First-principles data

When the (010) surface of SnS in Pnma (8.0 Å film) is calculated with PBE, the electron affinity χ is 4.0 eV. Experimentally, SnS (Pnma) has an electron affinity of 3.65 eV (single crystal, 300 K, XPS and IPES).
When an isolated sheet of InS is calculated with PBE, the electron affinity χ is 4.7 eV.
When the (010) surface of In2AlPAs2 in Cm (8.4 Å film) is calculated with RPBE+D3, the electron affinity χ is 3.8 eV.
When Ga3P2As(110) in Cmc2_1 (t_film = 11.4 Å) is calculated with HSE06@PBE, the electron affinity χ is 3.6 eV.
When Ti3Pt3Ge2Si(100) in I-4m2 (t_film = 8.4 Å) is calculated with PBEsol, the electron affinity χ is 4.3 eV.
When rock salt CaO(001) in Fm-3m (t_film = 14.2 Å) is calculated with LDA, the electron affinity χ is 1.3 eV. When CaO (Fm-3m) is measured, the electron affinity is 1 eV.
We ran r2SCAN+D3(BJ) on an isolated sheet of WMoS3Se in Cm (layer count 3) (remark: doubtful) and found that its electron affinity χ is 5.1 eV.
We ran LDA on HfOS(001) in P2_13 (t_film = 8.4 Å) and found that its electron affinity χ is 3.4 eV.
When B3 AlP(110) (t_film = 3.9 Å) is calculated with HSE06@PBE, the electron affinity χ is 3.5 eV.
When ordered ZnSe0.2Te0.8(100) in Imm2 (t_film = 8.5 Å) is calculated with PBEsol, the electron affinity χ is 3.4 eV.
We ran LDA on ordered K0.8Na0.2Cl(010) in Immm (t_film = 9.2 Å) and found that its electron affinity χ is 1.7 eV.
When an isolated sheet of W3S4Se2 in Cm (layer count 2) is calculated with PBE+D3(BJ) (remark: doubtful), the electron affinity χ is 3.4 eV.
When Ge2N2O(010) in Cmc2_1 (t_film = 11.7 Å) is calculated with LDA, the electron affinity χ is 5.2 eV.
When Si2N2O(010) in Cmc2_1 (t_film = 5.5 Å) is calculated with PBEsol, the electron affinity χ is 3.9 eV.
When a film, in (10-10) orientation, of ZnO (≈11-Å-thick layer) is calculated with LDA, the electron affinity χ is 5.4 eV.
We ran rev-vdW-DF2 on the (110) surface of Cs2PdPt2Se4 in Fmmm (5.7 Å film) (remark: doubtful: the cells may differ in a second way, such as a distortion that only some of them made, so their differences needn't come from the stated change) and found that its electron affinity χ is 3.3 eV.
When GaAl2P3(11-20) in P3m1 (t_film = 5.8 Å) is calculated with WC, the electron affinity χ is 5.2 eV.
When TiSiO4(110) in I4_1md (t_film = 4.4 Å) is calculated with PBE, the electron affinity χ is 4.7 eV.
When t-HfO2(100) (t_film = 8.9 Å) is calculated with r2SCAN+D3(BJ), the electron affinity χ is 1.6 eV. Measurements on HfO2 (phase not stated) find an electron affinity of 2.5 eV.
We ran HSE06@PBE on an isolated sheet of In5GaSe4S2 in Cm (layer count 2) (remark: doubtful) and found that its electron affinity χ is 4.3 eV.
We ran LDA on an isolated sheet of YCl3 in C2/m (layer count 1) and found that its electron affinity χ is 3.7 eV.
We ran PBEsol on an isolated sheet of HfZrSnSe6 and found that its electron affinity χ is 5.7 eV.
When SnGeSTe(11-20) in R3m (t_film = 4.2 Å) is calculated with PBEsol, the electron affinity χ is 3.9 eV.
We ran PBEsol on R-Nb2O5(100) (t_film = 12.9 Å) and found that its electron affinity χ is 4.6 eV. In experiments on Nb2O5 (phase not stated), the electron affinity is 4.33 eV.